Computed values

With HSE06-D3(BJ)//r2SCAN+rVV10, we obtain for (cyclopentadienyl)tris(dimethylamido)hafnium adsorbed on a full inhibitor layer of bis(dimethylamino)dimethylsilane (bound by SiMe2(NMe2)2 + H* → SiC4H12N* + C2H7N; 2.1 per nm²) on amorphous SiO2 with 4.1 OH per nm² (1.45 nm² cell) (remark: not checked against measurements; one patch of a glass that a learned potential made; the slab has a lower form) a molecular adsorption energy (negative if bound) of -0.86 eV.